the gas-phase reaction SiH2Cl2 → SiCl2 + H2 by ωB97M-V//PBE0-D3(BJ) => heat of reaction at 298 K (ΔH, negative if exothermic) 140.0 kJ mol⁻¹, G(products) − G(reactants) at 298 K and 1 bar 103 kJ mol⁻¹, G(products) − G(reactants) at 500 K and 1 bar 77 kJ mol⁻¹, G(products) − G(reactants) at 700 K and 1 bar 50 kJ mol⁻¹
gas-phase reaction MoO2Br2 + SiH(OSiH3)3 → MoH(O)(OSi(OSiH3)3)Br2, second reactant: a molecular model of a hydride; surface modeled: silica by PW6B95-D3(BJ)//ωB97X-D3(BJ) (remark: not checked against measurements) => heat of reaction ΔH at 298 K -97.3 kJ mol⁻¹
gas-phase reaction Ti(OMe)4 + H2 → TiH(OMe)3 + MeOH by PBE0-D3(BJ) (remark: not checked against measurements) => heat of reaction at 298 K (ΔH, negative if exothermic) 132.7 kJ mol⁻¹, ΔrS(298 K, 1 bar) 40 J/(mol K)
gas-phase reaction TiI4 → TiI3 + I by optB88-vdW//PBE0-D3(BJ) (remark: not checked against measurements) => ΔH_rxn at 298 K 275.5 kJ mol⁻¹
gas-phase oxidative addition Pt(CH3)2(cod) + NH3 → PtH(CH3)2(NH2)(cod), cod: 1,5-cyclooctadiene by PW6B95-D3(BJ)//ωB97X-D3(BJ) (remark: the same calculation in ωB97M-V missed its lab check on transition metals' reaction enthalpies; the path may end in a higher isomer of the product) => heat of reaction ΔH at 298 K 136.4 kJ mol⁻¹
gas-phase reaction SiH2(NMe2)2 + HF → SiHF(NMe2)2 + H2 by PBE0-D3(BJ) => heat of reaction at 298 K (ΔH, negative if exothermic) -141.1 kJ mol⁻¹, ΔrS(298 K, 1 bar) -22 J/(mol K)
gas-phase reaction Si(OEt)4 + H2O → Si(OH)(OEt)3 + EtOH by r2SCAN-D4//PBE0-D3(BJ) (remark: not checked against measurements) => heat of reaction at 298 K (ΔH, negative if exothermic) 4.6 kJ mol⁻¹
gas-phase ligand exchange SiHCl3 + Al(N(CH3)2)3 → SiCl3N(CH3)2 + AlH(N(CH3)2)2 by ωB97M-V//ωB97X-D3(BJ) (remark: not checked against measurements) => heat of reaction ΔH at 298 K -1.4 kJ mol⁻¹, Gibbs free energy of reaction at 100 °C and 1 bar -10.7 kJ mol⁻¹, Gibbs free energy of reaction at 200 °C and 1 bar -13.1 kJ mol⁻¹, Gibbs free energy of reaction at 300 °C and 1 bar -15.6 kJ mol⁻¹, Gibbs free energy of reaction at 400 °C and 1 bar -18.0 kJ mol⁻¹
gas-phase reaction Se(OEt)2 → Se(OH)(OEt) + C2H4 by r2SCAN-D4//PBE0-D3(BJ) (remark: not checked against measurements) => heat of reaction at 298 K (ΔH, negative if exothermic) 73.9 kJ mol⁻¹
gas-phase reaction Y(NiPr2)3 → YH(NiPr2)2 + iPrN=CMe2 by ωB97M-V//PBE0-D3(BJ) (remark: not checked against measurements) => heat of reaction at 298 K (ΔH, negative if exothermic) 178.8 kJ mol⁻¹, G(products) − G(reactants) at 298 K and 1 bar 112 kJ mol⁻¹, G(products) − G(reactants) at 500 K and 1 bar 65 kJ mol⁻¹, G(products) − G(reactants) at 700 K and 1 bar 18 kJ mol⁻¹
the gas-phase abstraction AlF3 + SiCl3 → AlF2 + SiCl3F by r2SCAN-D4//ωB97X-D3(BJ) => heat of reaction ΔH at 298 K 4.0 kJ mol⁻¹
Rh(CH₂CHCH₂)₃ + SiH₃N(CH₃)₂ → Rh(CH₂CHCH₂)₂(N(CH₃)₂) + SiH₃CH₂CHCH₂ ligand-transfer reaction in the gas phase by r2SCAN-D4//ωB97X-D3(BJ) (remark: not checked against measurements) => heat of reaction ΔH at 298 K 112.2 kJ mol⁻¹
the gas-phase reaction Co(acac)2 → Co(acac) + acac, acac: acetylacetonate by PBE0-D3(BJ) (remark: not checked against measurements) => ΔH_rxn at 298 K 443.5 kJ mol⁻¹, entropy change of the reaction at 298 K and 1 bar 212 J/(mol K)
insertion reaction TaI₅ + SiCl₂ → Ta(SiCl₂I)I₄ in the gas phase by PW6B95-D3(BJ)//ωB97X-D3(BJ) (remark: the same calculation in ωB97M-V missed its lab check on transition metals' reaction enthalpies; the bond is only partly broken in the product) => heat of reaction ΔH at 298 K -142.1 kJ mol⁻¹
gas-phase addition of SiH₂Cl₂ to WOCl₄ to form W(SiH₂ClO)Cl₅ by PBE0-D3(BJ)//ωB97X-D3(BJ) (remark: not checked against measurements) => heat of reaction ΔH at 298 K -3.4 kJ mol⁻¹
gas-phase reaction Al(N(CH3)2)2(CH3) → AlH(N(CH3)2)(CH3) + CH3NCH2 by ωB97M(2)//PBE0-D3(BJ) (remark: the same calculation in ωB97M-V missed its lab check) => ΔH_rxn at 298 K 165.9 kJ mol⁻¹